Simulation summary

Q: What does harmonic transition-state theory on optB88-vdW//rev-vdW-DF2 give for the reaction Ni(dmap)2* → Ni(dmap)* + dmap* on Ni/Si-terminated NiSi(111) precovered with 3.9 CH3 per nm² (1.54 nm² cell, dmap: 1-dimethylamino-2-propoxide) (remark: the same calculation in rev-vdW-DF2 missed its lab check on clean surfaces' barriers; the barrier may be far too high, as the path may not begin at the reactant's lowest pose; the saddle has no imaginary mode on a rigid slab; the layer rearranges into a higher form than its reference, and a lower one may exist; DFT didn't follow the whole path; may be too fast, as any rise to the separated fragments isn't counted)?
A: The log10 of the reactive sticking coefficient at 300 °C, neglecting site blocking by the layer is -0.1.

Task: estimate the optB88-vdW//rev-vdW-DF2 result for Ni(CH2CHCH2)Cp adsorbed on Si-terminated NiSi2(111) precovered with 15.6 Ni per nm² (1.15 nm² surface supercell) (remark: the same calculation in rev-vdW-DF2 missed its lab check on clean surfaces; it binds differently on the clean surface).
Answer: change in adsorption energy relative to the clean surface (positive = weaker binding) -0.46 eV

Task: estimate the PBEsol on HSE06 geometries result for substitutional carbon on the arsenic site paired with a vacancy on the arsenic sublattice (C$_{As}$–V$_{As}$) in ZB GaAs (charge +1, spin 1/2, about Cs symmetry, nucleus: Ga with 1 C at 1.98 Å and 2 As at 2.46 Å, 4.74 Å from the atom with the most spin) (remark: this charge is never the stable one).
Answer: atomic spin population (Voronoi partitioning) 0.039 electrons

Task: estimate the hybrid DFT (HSE06) result for substitutional carbon on the oxygen site paired with substitutional iron on the gallium site (C$_{O}$–Fe$_{Ga}$) in monoclinic Ga$_2$O$_3$ (charge-state-specific ground-state geometry) (remark: the pair may not be bound; the supercell may bias an open shell's anisotropy; not checked against measurements).
Answer: ΔE$_f$ (q = 0) at a hydrostatic volume change ΔV/V$_0$ = -1.5% 118 meV, ΔE$_f$ (q = 0) at a hydrostatic volume change ΔV/V$_0$ = +1.5% -116 meV, change in defect formation energy at -2% biaxial strain in the (001) plane for charge state 0 550 meV, change in defect formation energy at +2% biaxial strain in the (001) plane for charge state 0 -525 meV, change in defect formation energy at -1% strain under uniaxial stress along [100], charge state 0 119 meV and change in defect formation energy at +1% strain under uniaxial stress along [100], charge state 0 -114 meV